HISS run on interstitial O near the SiO₂/Si₀.₇₅Ge₀.₂₅(001) interface, with Si₀.₇₅Ge₀.₂₅ strained to match Si, 8.5 Å into the Si0.75Ge0.25 from interface 1, bonded to 2 Si at charge 0 (remark: one site in one model; shallow levels aren't counted) finished: stable charge state across the Si₀.₇₅Ge₀.₂₅ band gap = 0.00 e